Calculated properties

[DFT-HSE06] monoclinic ZrO2, Ta substitutional on Zr complexed with a La substitutional on Zr, charge -1, spin 1/2, about C1 symmetry, nucleus: Zr with 7 O at 2.05 to 2.27 Å, 3.41 Å from the atom with the most spin (remark: hardly checked against measurements for such a metal; the isotropic part is numerically unsure by about 3 MHz; the isotropic part lacks core polarization): principal ⁹¹Zr hyperfine value (smallest in size) = -11.5 MHz, principal ⁹¹Zr hyperfine value (middle in size) = -12.9 MHz, principal ⁹¹Zr hyperfine value (largest in size) = -13.6 MHz